We ran r2SCAN+D4 on BeHgZn2Te4 (P-4m2) and found that its conduction-band effective mass is 0.11 m_0.

We ran r2SCAN+D3(BJ)-ATM on MgHfSiO5 (Cc) and found that its lowest zone-center optical phonon frequency (negative if imaginary) is 88.91 cm⁻¹, its ⟨ε∞⟩ is 3.185 and its long-wavelength refractive index n∞ averaged over polarisation directions is 1.785.

When Rb3K3OSe2 (Fmm2) is calculated with DFT-LDA, the conduction-band effective mass is 0.27 m_0.

When KBiHf2O6 (P4mm) is calculated with SOGGA11 (remark: doubtful), the hole eff. mass (directional harmonic avg.) is 1.813 m_0.

We ran r2SCAN+rVV10 on Cu4Zn2SiGeS8 (Pm) and found that its theoretical bandgap energy is 1.21 eV.

When PdAuAgIn (I-4m2) ((100)-plane biaxial strain: -2.4%) is calculated with r2SCAN+SOC, the electronic DOS in a window of about ±0.2 eV centered on the Fermi energy is 0.344 states/eV per atom, the ⟨vF⟩ is 10.37 10⁵ m/s, the elastic strain energy is 7.265 meV atom⁻¹ and the mean in-plane stress (negative in compression) is -3.156 GPa.

When CoTiNi2N (P4/mmm) is calculated with HSE06 hybrid DFT (remark: doubtful), the total magnetic moment per atom is 0.14 μ_B/atom.

When ScPd2Si2 (I4/mmm) is calculated with HSE06 hybrid DFT, the electronic DOS in a window of about ±0.2 eV centered on the Fermi energy is 0.426 states/eV per atom.

We ran r2SCAN meta-GGA on Ru3Al5 (Amm2) (fixed Ag3Al5 cell) and found that its mean distance to the closest neighbouring atom is 2.611 Å and its avg. NN distance at the Ru site (12 neighbors) is 2.830 Å.

We ran MACE-MPA-0 (machine-learned potential) on Mg2BeHgTe4 (P-42m) and found that its polycrystalline shear modulus in the Voigt-Reuss-Hill approximation is 14.65 GPa, its Young's modulus E in the Hill approximation is 39.09 GPa, its Γ-point frequency of the computational cell's topmost phonon branch is 403.4 cm⁻¹, its energy of mixing ΔE_mix (reference states: Be3HgTe4 and Mg3HgTe4, both in space group P-43m) is 21.64 meV atom⁻¹, its Poisson's ratio from the Hill-averaged bulk and shear moduli is 0.334 and its longitudinal sound velocity vl (polycrystalline) is 3.428 km/s.

When Co4PtNi (P6/mmm) is calculated with DFT (PBEsol), the lowest zone-center optical phonon frequency (negative if imaginary) is 54.32 cm⁻¹.

We ran r2SCAN meta-GGA on Nb3SeTe8 (C2/m) (sheared by +2.25% between the [100] and [010] axes) and found that its electronic DOS in a window of about ±0.4 eV centered on the Fermi energy is 0.636 states/eV per atom.

When Hf3S5Te (P3m1) is calculated with HSE06 hybrid DFT (remark: doubtful: it includes the strain energy of another functional's geometry), the formation energy from the elements is -1.61 eV per atom.

We ran TM on CaCl2-type ruthenium dioxide and found that its formation energy from the elements is -1.07 eV per atom. Experimentally, RuO2 (tetragonal, P42/mnm) has a formation enthalpy of -305 kJ/mol, or -1.054 eV/atom (298 K).

When CsSnTeS2 (P1) is calculated with DFT (PBEsol), the incompressibility is 14 GPa.

We ran DFT (PBEsol) on SrCa2Ag (P4mm) and found that its basal-plane resistivity scaling figure of merit (ρ0λ) is 21.08 10⁻¹⁶ Ω m² and its (ρλ)_c is 18.93 10⁻¹⁶ Ω m².

We ran SevenNet-0 (machine-learned potential) on NbAl (Fd-3m) (fixed WAl cell) and found that its lowest zone-center optical phonon frequency (negative if imaginary) is 155.1 cm⁻¹.

We ran HISS on FrLiCuPo2 (I-4m2) and found that its theoretical bandgap energy is 0.00 eV.

We ran DFT-LDA on rubidium hexafluorotungstate(V) (R-3) (fixed RbCrF6 cell) (remark: doubtful: the cells may be in different spin or electronic states, so their differences needn't come from the stated change) and found that its electronic DOS in a window of about ±0.2 eV centered on the Fermi energy is 1.857 states/eV per atom.

When MoPd3 (P6_3/mmc) is calculated with HSEsol+SOC, the electronic DOS in a window of about ±0.2 eV centered on the Fermi energy is 0.650 states/eV per atom.

When Sn4S5 (I4/m) (+2.4% biaxial strain in the (110) plane) is calculated with r2SCAN meta-GGA, the c lattice constant is 5.721 Å, the crystallographic density Dx is 4.649 g/cc, the mean distance to the closest neighbouring atom is 2.669 Å, the distance from tin to the closest atom in its first coordination shell is 2.649 Å, the maximum first-shell Sn–neighbour separation r_max is 3.064 Å and the out-of-plane strain ε⊥ for the (110) orientation is -1.887 %.

When LiHg2BSe4 (I-4) is calculated with SG4 (remark: doubtful), the ⟨ε∞⟩ is 9.777 and the long-wavelength refractive index n∞ averaged over polarisation directions is 3.127.

We ran DFT-LDA on KBrF2 (P6_3/mmc) (fixed RbBrF2 cell) and found that its theoretical smallest direct gap is 2.610 eV.

When zinc thioaluminate (P-42m) is calculated with HSE06 hybrid DFT (remark: without LO-TO splitting), the ω_max(Γ) is 483 cm⁻¹.

When SrLi2GeS2Se2 (C2) is calculated with DFT (PBEsol), the lowest zone-center optical phonon frequency (negative if imaginary) is 81.16 cm⁻¹.

We ran DFT (PBEsol) on Pd4GeSi (P4mm) (on the lattice of Ni4GeSi) and found that its electrical resistivity at 300 K is 12.9 micro-ohm cm.

When Rh2CdIn3 (Fmmm) is calculated with TPSS (remark: doubtful: it includes the strain energy of another functional's geometry), the formation energy from the elements is -0.27 eV per atom.

When Ti4CN2O (P2/m) is calculated with HSE06 hybrid DFT, the electronic DOS in a window of about ±0.2 eV centered on the Fermi energy is 0.304 states/eV per atom.

We ran HSE06 hybrid DFT on Ti4Fe (I4/m) and found that its lowest zone-center optical phonon frequency (negative if imaginary) is -66.16 cm⁻¹.

We ran r2SCAN meta-GGA on LiCuGa2Se4 (I-4) and found that its volume per atom is 22.4 Å³ per atom.

When CaHgO2 (P6_3/mmc) is calculated with DFT (PBEsol), the incompressibility is 75 GPa.

We ran r2SCAN meta-GGA on Fe2Sb2O7 (C2/m) (remark: not the ground state) and found that its volume per atom is 14.0 Å³ per atom.